With r2SCAN with HSE06 band edges, we obtain for Ag vacancy in kesterite Ag2ZnGeS4 (I-4) (site 2c at 0 0.5 0.25, in the growth that favours it most) a formation energy with Fermi level in mid gap of 0.15 eV.

With r2SCAN+rVV10 with HSE06 band edges, we obtain for a substitutional samarium impurity at the magnesium site in tetragonal MgBeSn<sub>2</sub>As<sub>4</sub> (I-4) (under the most favorable growth conditions for the defect) a formation energy with Fermi level in mid gap of 2.21 eV.